Compound & Symmetry & Case & Method & V/N [Å3/atom] \\
\hline
Ca$_3$Cu$_3$Ga$_6$Sn$_2$Si & #5 & at a pressure of 6 GPa & GGA-PBEsol & 17.8 \\
SrCd$_2$As$_2$ & #164 & -0.8% [0001] uniaxial strain & r2SCAN meta-GGA & 25.8 \\
SrCaPt$_4$Sb$_4$ & #99 & - & OFR2 & 22.7 \\
C$_{16}$H$_8$O$_3$ & #19 & - & r²SCAN+D3(BJ) & 9.9 \\